crystal & method & remark & inter-site standard deviation of the occupied Kohn-Sham eigenvalue of H, charge -1 [eV] \\
\hline
H at an interstitial site in amorphous In-Sn-Zn oxide (In:Sn:Zn = 4:1:1 at. ratio) & HISS & a learned potential made the glass; leaves out levels buried in the valence band & 0.16 \\
interstitial hydrogen in amorphous indium antimony oxide (In:Sb = 5:1) & HSE06 (relaxed in HSE06) & a learned potential made the glass; probably too shallow; leaves out levels buried in the valence band & 0.19 \\